Within DFT-HSE06, rutile ZnF2 (P42/mnm) is found to have a calculated E<sub>g</sub>^dir of 6.17 eV. In experiments on it, the band gap is 7.0 eV.
MgAl<sub>4</sub> intermetallic (#164) was studied in r2SCAN+rVV10, where its mass density equals 2.58 g/cc, its signed distance to the hull of all other phases (positive above) equals 59 meV per atom, its cohesive energy equals 3.30 eV per atom and its DOS(E<sub>F</sub>) equals 0.35 per eV per atom.
alpha-GeS was studied in DFT-r2SCAN, where its mass density equals 3.93 g/cc, its signed distance to the hull of all other phases (positive above) equals 44 meV per atom and its cohesive energy equals 3.67 eV per atom. When it is measured, the density is 4.2 g/cm³ (orthorhombic, B16 type) and the cohesive energy is 3.71 eV per atom (heats of formation).
Zr<sub>3</sub>GeO<sub>8</sub> (#121) was studied in DFT-HSE06, where its magnetic moment equals 0.0 μ_B/atom.
MgNb<sub>2</sub>N<sub>3</sub> (magnesium niobium nitride) (#162) was studied in DFT-r2SCAN, where its formation energy equals -1.3 eV per atom.
Li4TaH9 (R3) was studied in DFT-r2SCAN, where its magnetic moment equals 0.0 μ_B/atom.
Within DFT-r2SCAN, monoclinic CoGe (C2/m) is found to have a magnetic moment of 0.0 μ_B/atom.
Within r2SCAN+rVV10, CuGa intermetallic (#187) is found to have a formation energy of 0.0 eV per atom.
Within Eliashberg theory (on r2SCAN's linear response, with PBEsol's spin-orbit correction), HfNbCu intermetallic (#129) (spin-orbit: if heavy) is found to have a r2SCAN superconducting coherence length in the clean limit, including any spin-orbit correction of 97 nm, a relative width of the superconducting gap distribution on the Fermi surface in r2SCAN, with any spin-orbit coupling correction of 62 % and an electron–phonon coupling constant times mean square phonon energy (r2SCAN, including any spin–orbit correction) of 206 meV².
Pb<sub>4</sub>Sb<sub>2</sub>Te (#166) was studied in DFT-r2SCAN, where its formation energy equals -0.2 eV per atom.
CsCuO (cesium copper oxide) (#139) (temperature: 300) was studied in DFT-HSE06, where its maximum directional lattice thermal conductivity κ<sub>lat</sub> at room temperature (BTE with HSE06 force constants) equals 0.87 W m⁻¹ K⁻¹, its average isotopically pure lattice thermal conductivity at room temperature (BTE, HSE06) equals 0.84 W m⁻¹ K⁻¹, its 4-phonon scattering normalised by total scattering for heat-transporting modes at room temperature (phonon Boltzmann equation, HSE06 hybrid DFT) equals 16.8 %, its phonon mean free path at 50% cumulative lattice thermal conductivity at room temperature (BTE, HSE06) equals 8.9 nm, its lattice thermal conductivity along the a axis at room temperature from the Boltzmann transport equation with HSE06 equals 0.83 W m⁻¹ K⁻¹ and its BTE-calculated LTC along the b axis at room temperature using HSE06 equals 0.83 W m⁻¹ K⁻¹.
CoTi<sub>3</sub>I<sub>2</sub> (cobalt titanium iodide) (#186) was studied in DFT-r2SCAN, where its visible light transmittance of a film 200 nm thick equals 0.00 %, its quasi-static Q<sub>LSPR</sub> (−ε<sub>1</sub>/ε<sub>2</sub>) at 555 nm equals 0.00, its optical reflectance for 555 nm light equals 41 % and its polarised reflectance contrast ΔR at 555 nm equals 1 points.
Within r2SCAN+rVV10, PbNb<sub>2</sub>O<sub>6</sub> (lead niobium oxide) (#38) is found to have a magnetic moment of 0.0 μ_B/atom.
CuPt<sub>2</sub>TiO<sub>7</sub> (copper platinum titanium oxide) (#2) was studied in DFT-HSE06, where its calculated E<sub>g</sub>^dir equals 2.53 eV, its mass density equals 8.65 g/cc and its signed distance to the hull of all other phases (positive above) equals 47 meV per atom.
The (10-1) facet of Cs<sub>3</sub>GaO<sub>3</sub> (cesium gallium oxide) (#14) was studied in DFT-r2SCAN, where its E<sub>surf</sub> equals 0.3 J/m2.
Zr<sub>4</sub>NbN<sub>5</sub> (zirconium niobium nitride) (#87) was studied in DFT-r2SCAN, where its bulk modulus B<sub>0</sub> equals 272 GPa.
LaOSe (Cmce) was studied in DFT-r2SCAN, where its shear elastic modulus equals 41 GPa and its modulus of elasticity in tension equals 107 GPa.
Within DFT-r2SCAN, LiCa3La3Mg6Au8Te6 (P4/nmm) is found to have a shear elastic modulus of 26 GPa and a modulus of elasticity in tension of 68 GPa.
Within phonons at Γ and the response to a field (r2SCAN), Cd<sub>2</sub>YBaLi<sub>2</sub>NaSb<sub>4</sub> (#11) (temperature: 600, bands: hse06, carriers: electrons, doping: 19) is found to have a static dielectric constant ε<sub>s</sub> (AMSET input) of 23.8 and an effective energy of the polar optical phonons of 19 meV.
Cs<sub>2</sub>Ga<sub>2</sub>O<sub>9</sub>As<sub>2</sub> (#2) was studied in DFT-r2SCAN, where its r2SCAN electronic dielectric constant equals 2.70.
Within DFT-r2SCAN, NbMnFe<sub>2</sub>Co<sub>4</sub> intermetallic (#139) is found to have a mass density of 8.30 g/cc, a signed distance to the hull of all other phases (positive above) of 93 meV per atom, a cohesive energy of 4.87 eV per atom and a DOS(E<sub>F</sub>) of 0.41 per eV per atom.
Within DFT-r2SCAN, BaGaAlO<sub>4</sub> (barium gallium aluminum oxide) (#173) is found to have a magnetic moment of 0.0 μ_B/atom.
Within Boltzmann equation in PET-MAD, on a structure that the potential relaxed and DFT didn't, LiZnAlF6 (P312) (temperature: 300) is found to have a relative weight of the Wigner coherence term in κ<sub>lat</sub> at room temperature (BTE with an ML interatomic potential) of 8.00 %, a relative weight of the four-phonon channel in the scattering of phonons that carry heat, from MLIP-based Boltzmann transport at room temperature of 6.0 %, a Λ<sub>50</sub> at room temperature (phonon BTE, MLIP) of 16.7 nm, a κ<sub>ph</sub>(300 K) along a from Boltzmann transport with a machine-learned force field of 5.45 W m⁻¹ K⁻¹, a bb component of the lattice thermal conductivity tensor at room temperature (BTE with MLIP force constants) of 5.45 W m⁻¹ K⁻¹ and a c-axis κ<sub>lat</sub> at room temperature from Boltzmann transport with a machine-learned force field of 6.07 W m⁻¹ K⁻¹.
Within DFT-r2SCAN, KCd<sub>2</sub>AlTe<sub>4</sub> (potassium cadmium aluminum telluride) (#31) is found to have a formation energy of -0.7 eV per atom.
tetragonal ZrOS was studied in DFT-r2SCAN, where its LTC in the direction of easiest heat flow at room temperature from the phonon Boltzmann equation at the r2SCAN level equals 19.02 W m⁻¹ K⁻¹.
Within DFT-r2SCAN, Lu<sub>2</sub>IBr<sub>5</sub> (#22) is found to have a mean linear thermal expansion coefficient at room temperature within the full quasi-harmonic approximation (r2SCAN) of 21.8 ppm/K and a r²SCAN fraction of the positive part of CTE(300 K) compensated by modes with γ<sub>i</sub> < 0 of 2 %.
Ca2Y3N4 (R-3m) (spin-orbit: if heavy) was studied in phonons alone in r2SCAN, at 300 K, where its phonon-limited electrical resistivity at room temperature (r2SCAN, including any spin-orbit correction) equals 12.53 micro-ohm cm and its electronic mean free path ℓ at room temperature from r²SCAN, with any spin–orbit coupling correction included equals 59.9 nm.
Within r2SCAN+rVV10, zinc-blende ZnPo (temperature: 300) is found to have a LTC in the direction of easiest heat flow at room temperature from the phonon Boltzmann equation at the r2SCAN level of 10.84 W m⁻¹ K⁻¹, a lattice contribution to the thermal conductivity at room temperature (directional average, single isotope per element, r2SCAN + BTE) of 11.00 W m⁻¹ K⁻¹, a r2SCAN+rVV10 four-phonon scattering fraction for heat-carrying modes at room temperature of 44 %, a Λ at κ<sub>cum</sub>/κ<sub>L</sub> = 0.5 (r2SCAN phonon BTE, 300 K) of 238.9 nm, a κ<sub>L</sub> along a at room temperature (BTE, r2SCAN) of 10.84 W m⁻¹ K⁻¹ and a r2SCAN lattice thermal conductivity κ<sub>L</sub> in the b direction at room temperature from the phonon Boltzmann equation of 10.84 W m⁻¹ K⁻¹.
Cs2CuP (Cmcm) was studied in DFT-r2SCAN, where its magnetic moment equals 0.0 μ_B/atom.
Within r2SCAN with the gap of HSE06, with independent particles, Sr<sub>5</sub>Ca<sub>4</sub>MgTe<sub>10</sub> (strontium calcium magnesium telluride) (#166) (gap: HSE06, wavelength: 248, period: 100, width: 27, height: 150) is found to have a refractive index n of the film at 248 nm of 2.79 and an extinction coefficient k of the film at 248 nm of 1.58.
Within r2SCAN+rVV10, MgZnSe<sub>2</sub> (magnesium zinc selenide) (#115) is found to have a LTC in the direction of easiest heat flow at room temperature from the phonon Boltzmann equation at the r2SCAN level of 15.88 W m⁻¹ K⁻¹.
La<sub>2</sub>CuSi<sub>3</sub> (lanthanum copper silicide) (#187) was studied in DFT-r2SCAN, where its shear elastic modulus equals 43 GPa and its modulus of elasticity in tension equals 112 GPa.